Calculated properties

An O atom (neighbours Ga at 1.86 Å (which has 4 O), Ga at 1.91 Å (5 O), In at 2.14 Å (6 O); 3.73 Å from the defect) at an O vacancy (charge +2; the missing O was bonded to 1 In and 2 Ga; nearest metals Ga at 2.5 Å, In at 2.7 Å, In at 3.4 Å, Ga at 3.6 Å and Ga at 3.7 Å) in amorphous In-Ga oxide (In:Ga = 1:5) was studied in r2SCAN (remark: such values missed their lab check; a learned potential made the glass; includes a lasting rearrangement of the glass), where its quadrupole coupling C_Q of ¹⁷O equals 4.59 MHz and its field-gradient asymmetry η equals 0.27. Within HSE06 on r2SCAN geometries, an O atom (bonded to 3 In; 3.03 Å from the defect) at an O vacancy with one H 2.6 Å away (charge -1; as H on metal; the missing O was bonded to 2 In and 1 Ga; the metals nearest to the vacant site are Ga at 1.6 Å, In at 1.9 Å, In at 2.0 Å, Ga at 3.6 Å and In at 3.7 Å) in a-InGaO (In:Ga = 1:1) (remark: such values missed their lab check; a learned potential made the glass; metals trap two of the electrons, and in HSE06 such forms are almost never as stable as charge +1) is found to have a quadrupole coupling C_Q of ¹⁷O of 4.40 MHz.